{"formula": "β-Ga2O3 (C2/m) with 4.17% Hf occupancy of the Ga sublattice (N_Hf = 1.6×10²¹ cm⁻³)", "case": "periodic array of neutral dopants, site beside 6 O, at the undoped r2SCAN lattice, site symmetry m, no spin-orbit coupling", "xc": "TASK on r2SCAN geometries", "remark": "not checked against measurements", "band velocity relative to the undoped band's (corrected for the array's band folding, at the Fermi surface)": 0.99, "spectral weight kept by the unfolded band (at the Fermi surface) [%]": 97, "share of the band on Hf (at the Fermi surface) [%]": 0.8, "share of the band on the replaced atom before doping (at the Fermi surface) [%]": 2.1}
{"formula": "In-Zn-O in the amorphous phase (In:Zn at. ratio 1:1)", "case": "Zn atom (bonded to 4 O; 2.66 Å from the defect) at interstitial H (charge +1; as a hydroxyl; nearest metals Zn at 2.5 Å, Zn at 2.6 Å, Zn at 2.6 Å, Zn at 2.7 Å and Zn at 2.7 Å)", "xc": "r²SCAN", "remark": "such values missed their lab check; a learned potential made the glass; the structure isn't a minimum in HSE06; includes a lasting rearrangement of the glass", "quadrupole coupling C_Q of ⁶⁷Zn [MHz]": 31.1, "field-gradient asymmetry η": 0.47}